Computed values

When TiMoRu6 (P-6m2, no. 187) (+0.8% equibiaxial strain in (11-20)) is calculated with GGA-PBEsol, the volume per atom is 13.9 Å³/atom.